diffusion of the pair of substitutional S and a vacancy on Si sites along the (114)[1-10] symmetric tilt grain boundary in C11b WSi2
functional: RPBE
remark: not checked against measurements
migration barrier in the easiest direction minus the bulk's, plus the segregation energy: -1.73 eV

diffusion of the pair of substitutional C and a vacancy on Si sites along the coincidence interface of tetragonal MoSi2(110) with Ta-terminated WC-type TaN(0001), commensurate 4:9 interface supercell, rotated 0.1°, TaN strained 2.8%/2.5%
functional: PBEsol
remark: the same calculation in r2SCAN missed its lab check; an idealized interface; may be too low, as the bulk's cell is small
migration barrier in the easiest direction minus the bulk's, plus the segregation energy: -2.14 eV